Calculated properties

| Formula | Symmetry | Case | Theory | Remark | Result |
|---|---|---|---|---|---|
| amorphous In-Ga-Zn oxide (In:Ga:Zn = 3:2:1) | - | Ga atom (bonded to 4 O; 3.38 Å from the defect) at interstitial H (charge +1; as a hydroxyl; nearest metals In at 2.5 Å, In at 2.7 Å, In at 2.7 Å, In at 2.9 Å and Ga at 2.9 Å) | r2SCAN | not checked against measurements; a learned potential made the glass; without the cell's charged background, about 0.2 eV higher per unit of positive charge; with the core hole its sign may differ | initial-state Ga 1s binding energy relative to the average for gallium in the defect-free film 0.09 eV; initial-state contribution to the Ga 1s binding energy shift, referenced to the same atom with no defect present 0.04 eV |
| Si | - | point defect Te$_{Si}$, charge +1, spin 1/2, about Td symmetry, nucleus: Si with 4 Si at 2.36 Å, 4.49 Å from the atom with the most spin, mean of 6 alike | r2SCAN on HSE06 geometries | probably depends on the cell's size; sensitive to the k-mesh; the isotropic part lacks core polarization | isotropic hyperfine interaction with the ²⁹Si nucleus -14.0 MHz; axial component b of the ²⁹Si hyperfine tensor (A∥ = a + 2b) 0.12 MHz |
| the gas-phase reaction InH2(NEt2) → InH3 + EtN=CHMe | - | - | CCSD(T)//PBE0-D3(BJ) | not checked against measurements | enthalpy of reaction at 298 K 94.7 kJ/mol |
| clean NiAl(110) | - | surface Al atom (bonded to 6 Ni and 2 Al, and to O of the adsorbate; 0.2 Å above the adsorbate-free surface's top heavy atom; one of 2 alike) beside intact adsorbed Ti(OMe)4, coverage 1.08 × 10¹⁴ cm⁻² | r2SCAN+rVV10 | - | smallest bonded Al–Ni distance 2.50 Å; maximum Al–Ni bond length 2.73 Å; d$_{min}$(Al–Al) 2.89 Å; longest Al-Al bond distance 2.90 Å; bond length between surface Al and adsorbate O 1.88 Å |
| Mo | Im-3m | Sb on Mo's site at the 1/2⟨111⟩ screw dislocation, Burgers vector 1/2⟨111⟩, line along ⟨111⟩, one defect per 8.1 Å of line | PBEsol | - | distance between Sb and its closest neighboring atom at the core 2.7 Å; Löwdin charge on Sb at the dislocation core 0.01 e; lowest-energy site to core center distance 1.6 Å; percentage excess in Voronoi volume at its preferred site in the pristine core 3.3 % |
| dissociative electron capture by gaseous CH$_{2}$Cl$_{2}$ to give CH$_{2}$Cl + Cl⁻ | - | - | CCSD(T)//ωB97X-D3(BJ) | not checked against measurements | thermodynamic threshold (T = 0 K) -0.21 eV |
| W(111)/Pca2_1-ZrO$_{2}$(111)/W(111) junction in short circuit | - | 6-cation-layer film, bcc-W strained to the film lattice, abrupt monodomain model, polarization referenced to the cubic fluorite phase | RPBE on r2SCAN+rVV10 geometries | not checked against measurements; the electrode is strained by up to 7.2% | normal component of the electric field within the film (negative if directed against the polarisation) 1.1 MV/cm |
| second transition state in the aqueous cleavage of the Si-N bond of SiF3-N(SiH3)2 (a cluster model of silicon nitride) by two HF | - | 3 further explicit waters, etchant at 1 mol/L, its parts already together, associative path; at this point: H transfer | ωB97M-V/SMD//B3LYP-D4 | - | Wiberg bond index of the Si–N bond to the leaving group 0.61; IAO net charge q(Si) of the central atom 2.02 e; IAO atomic charge on the departing N atom -1.21 e |
| interstitial Cl in non-crystalline Ga$_{2}$O$_{3}$ | - | charge -1, as a chloride ion, with Cl bonded to Ga at 2.35 Å, Ga at 2.55 Å | r2SCAN | a learned potential made the glass | wavenumber of the highest harmonic normal mode of the defect in a frozen host 309 cm⁻¹; net Bader charge of that chlorine atom -0.67 e |
| non-crystalline In–Ga–Zn oxide with [In]:[Ga]:[Zn] = 4:2:3 | - | O atom (bonded to 1 In and 3 Zn; to 2 In and 1 Zn without the defect; 2.61 Å from the defect) at interstitial H (charge -1; as H on metal; nearest metals In at 1.7 Å, In at 2.1 Å, Zn at 2.9 Å, Ga at 3.0 Å and In at 3.1 Å) | HSE06 on r2SCAN geometries | such values missed their lab check; a learned potential made the glass; usually not the lowest form at this charge; the sign means little, as η is near 1 | oxygen-17 quadrupolar coupling C_Q 3.90 MHz |
| perovskite SrTiO$_{3}$:Bi,Li (1 Bi_Sr + 1 Li_Sr per 4 f.u.) | - | most stable configuration found, fully relaxed, Pm symmetry, pseudocubic a ≤ b ≤ c, clamped single-domain values at 0 K | LDA | the same calculation in r2SCAN+rVV10 missed its lab check; the cell is polar, so this may be a frozen ferroelectric's response; omits the quantum motion that keeps real SrTiO3 non-polar | min. principal dielectric constant (static) 38.2; principal static dielectric constant ε$_{2}$ (ε$_{1}$ ≤ ε$_{2}$ ≤ ε$_{3}$) 97.9; max. principal static k-value 98.1 |
| reaction CoH(a) → Co(a) + H(a) on CoAl(110) with a mixed Al/Co termination | - | - | harmonic transition-state theory on optB88-vdW//rev-vdW-DF2 | the same calculation in rev-vdW-DF2 missed its lab check on barriers; the program warned about an electronic state | common logarithm of the rate constant of the back reaction in s⁻¹ per site, at 300 °C and unit coverages 9.7 |
| capacitor stack at 0 V (film: wurtzite Al$_{0.75}$Sc$_{0.25}$N (0001), both electrodes: Co (0001)) | - | 8 cation planes thick, ordered alloy with zigzag chains of the rarer cation, hcp Co strained to fit the film, abrupt single-domain model, planes counted from the interface that the polarization points away from | r2SCAN+rVV10 | not checked against measurements; an electrode reconstructed | Bader charge averaged over the cations in cation plane 7 2.26 e; Bader charge averaged over the cations in cation plane 8 2.15 e |
| zinc-blende InP | F-43m | Bi on In's site, neutral | r2SCAN + T-matrix and Boltzmann transport | this method missed its lab check | lattice thermal conductivity (LTC) with 1 × 10^17 defects/cm^3 at room temperature 62.9 W/(m·K); lattice thermal conductivity (LTC) with 1 × 10^18 defects/cm^3 at room temperature 55.1 W/(m·K); κ$_{lat}$(300 K) at a defect concentration of 1×10¹⁹ cm⁻³ 37.1 W/(m·K); lattice thermal conductivity at room temperature for a defect concentration of 1 × 10²⁰ cm⁻³ 19.5 W/(m·K); κ$_{L}$ at room temperature with 1 × 10²¹ defects/cm³ 7.23 W/(m·K) |
| free pair of neutral helium and cobalt atoms | - | lowest electronic state found, relative to the separated-atom limit | scalar-relativistic ωB97M-V | not checked against measurements | E$_{int}$ at R = 1.2 Å 3.411 eV; E$_{int}$ at R = 1.3 Å 2.306 eV; E$_{int}$ at R = 1.4 Å 1.673 eV; E$_{int}$ at R = 1.5 Å 1.419 eV; E$_{int}$ at R = 1.6 Å 1.141 eV; E$_{int}$ at R = 1.8 Å 0.852 eV |
| W | Im-3m | interstitial B at the 1/2⟨111⟩ edge dislocation, Burgers vector 1/2⟨111⟩, line along ⟨112⟩, glide plane (110), one defect per 7.7 Å of line | PBEsol | - | distance between B and its closest neighboring atom at the core 2.19 Å; Löwdin charge on B at the dislocation core -0.85 e; lowest-energy site to core center distance 1.0 Å; percentage excess in Voronoi volume at its preferred site in the pristine core 5.9 % |
| free pair of neutral yttrium and tungsten atoms | - | head-on approach along the lowest potential curve found, at the stated c.m. energy | scalar-relativistic PBE0 | not checked against measurements | distance of closest approach r$_{0}$ at E = 300 eV 0.938 Å; distance of closest approach r$_{0}$ at E = 1000 eV 0.699 Å; distance of closest approach r$_{0}$ at E = 3000 eV 0.515 Å |
| low-density non-crystalline InGaZnO$_{4}$ (mass density 5.53 g/cm³) | - | In atom (with a share of the trapped electrons; neighbours O at 2.07 and 2.21 Å; nearest metal Ga at 2.78 Å; 3.59 Å from the defect) at interstitial H (charge -1; as a hydroxyl; nearest metals In at 2.6 Å, Ga at 2.6 Å, Ga at 3.1 Å, In at 3.3 Å and Ga at 3.4 Å) | r2SCAN | such values missed their lab check, which had only other elements; a learned potential made the glass; metals trap two of the electrons, and in HSE06 such forms are almost never as stable as charge +1 | ¹¹⁵In quadrupolar coupling constant C_Q -572 MHz; EFG tensor asymmetry 0.84 |
| dissociation of Ti(CH$_{3}$CH(CH$_{2}$)CH$_{3}$)Br$_{3}$* into TiBr$_{3}$* and CH$_{3}$CH(CH$_{2}$)CH$_{3}$* on Al-terminated γ-TiAl(110) | - | - | optB88-vdW//rev-vdW-DF2 | the same calculation in rev-vdW-DF2 missed its lab check | energy barrier for the surface reaction from the adsorbed initial state 0.37 eV |
| AlMe2(OiPr) adsorbed on bare Ti(0001) | - | coverage 0.84 per nm², reacted: split into AlC2H5 (on Ti), H (on Ti) and C3H7O (on Ti), 1 Al-O and 1 C-H bonds opened | rev-vdW-DF2 | the same calculation in r2SCAN+rVV10 missed its lab check; the program warned about an electronic state; counts from the monomer, though the vapour can be largely dimers; other products may be lower | adsorption energy with surface reaction, referenced to the gas-phase molecule (exothermic negative) -5.19 eV |
| gas-phase ion-pair formation e⁻ + GeCl2(NEt2) → GeCl(NEt2)⁺ + Cl⁻ + e⁻ | - | - | B2GP-PLYP-D3(BJ)//ωB97X-D3(BJ) | not checked against measurements | thermodynamic threshold (T = 0 K) 6.64 eV |
| tetragonal perovskite BaTiO$_{3}$ | - | point defect C$_{i}$ | r2SCAN with HSE06 band edges | the perfect host is probably unstable at 0 K; a lower state may be missing; such peaks were too low in GaN | emission maximum assuming radiative hole capture by a center of charge 0 1.27 eV |
| the aqueous equilibrium [MoO3(H3SiO4)]⁻ + H4SiO4 ⇌ [MoO2(H3SiO4)2(OH)]⁻ | - | ligand, in any protonation state: silicate | ωB97M-V/SMD//B3LYP-D4 with no outer waters | not checked against measurements, and ωB97M-V/SMD's mean absolute error on binding constants is 8.1 log units | decimal logarithm of the equilibrium constant K at 25 °C -6.1; standard Gibbs free energy change for the reaction at 25 °C 34.8 kJ/mol |
| β-Si3N4 | P63/m | Ge on N's site, on the N site with 3 Si neighbours at a mean 1.73 Å, net spin 0 μB at charge +1 and 1 μB at charge 0 | DD-r2SCAN | one charge is never the lowest (negative U); such barriers missed their lab check, and real ones can be far lower | classical electron capture barrier at charge +1 from the configuration coordinate diagram 0.83 eV; non-radiative electron-capture barrier by Marcus theory, starting from charge state +1 0.59 eV |